Relaxed structures from a DFT study of the aqueous cleavage of the Si-N bond of Si(NHSiH3)2(OH)-NHSiH3 (a cluster model of silicon nitride) by H2SO4; 3 further explicit waters, its parts already together

They can include metastable forms and fragments. Learned potentials proposed many of the starting structures.

An intermediate (21 H, 3 N, 8 O, 1 S and 4 Si atoms, singlet), relaxed in B3LYP-D4 in a continuum of water:
37
pbc="F F F"
O -1.074 0.448 -0.779
Si 0.46 0.424 -0.131
N 1.427 1.84 -0.177
Si 1.377 3.265 0.807
N 0.982 -0.974 0.771
Si 1.759 -0.903 2.338
N 1.085 -0.267 -1.826
Si 0.42 0.519 -3.317
O -0.226 1.113 1.599
S -1.582 1.342 2.222
O -1.491 2.315 3.278
O -1.976 0.002 2.895
O -2.546 1.638 1.168
O 0.113 -2.962 -1.923
O -2.338 -1.962 -1.115
O -1.578 -2.035 1.519
H -1.993 -1.039 -1.147
H 2.14 1.877 -0.905
H 1.81 3.053 2.209
H 2.326 4.222 0.178
H 0.034 3.896 0.828
H 2.113 -0.267 -1.843
H 2.56 0.33 2.517
H 0.782 -0.997 3.446
H 2.662 -2.079 2.408
H 1.38 -1.719 0.196
H 0.258 1.963 -3.067
H -0.853 -0.149 -3.638
H 1.413 0.289 -4.389
H -0.65 -1.849 1.228
H 0.819 -1.279 -1.881
H -1.761 0.934 -0.275
H 0.102 -3.334 -2.817
H -3.179 -1.96 -1.597
H -0.827 -2.745 -1.724
H -2.076 -2.089 0.669
H -1.873 -0.862 2.272

An intermediate (21 H, 3 N, 8 O, 1 S and 4 Si atoms, singlet), relaxed in B3LYP-D4 in a continuum of water:
37
pbc="F F F"
O 0.815 0.921 -0.639
Si -0.629 0.123 -0.384
N -2.092 0.896 -0.844
Si -3.029 2.116 -0.05
N -0.36 -0.75 -2.096
Si 0.252 0.28 -3.454
N -0.644 -1.352 0.5
Si -1.407 -1.722 2.01
O 0.716 1.102 3.251
S -0.051 1.989 2.236
O -0.92 2.822 3.026
O 0.921 2.69 1.404
O -0.858 1.053 1.376
O 1.699 -2.698 -1.607
O 2.434 -0.553 2.489
O 2.945 -0.685 -0.164
H 1.422 0.429 2.846
H -2.5 0.593 -1.728
H -4.117 2.472 -1
H -2.249 3.346 0.232
H -3.663 1.671 1.215
H 0.342 -1.515 -1.962
H -0.166 -0.386 -4.708
H 1.722 0.316 -3.353
H -0.358 1.618 -3.357
H -1.221 -1.24 -2.37
H -1.599 -3.196 2.029
H -0.604 -1.362 3.202
H -2.736 -1.076 2.142
H 2.262 -0.026 -0.443
H -0.37 -2.184 -0.02
H 1.01 1.681 -0.048
H 2.193 -2.93 -2.407
H 2.107 -1.434 2.731
H 2.279 -2.069 -1.118
H 3.798 -0.33 -0.458
H 2.656 -0.609 1.521
